Simulation summary

triclinic C<sub>7</sub>H<sub>8</sub>N<sub>2</sub>O<sub>3</sub>S (space group P-1, #2) by HSE06 => theoretical band gap 4.52 eV
rhombohedral Sb<sub>2</sub>TeS<sub>2</sub> (space group R-3m, #166) by GW (G0W0@r2SCAN) => theoretical band gap 1.16 eV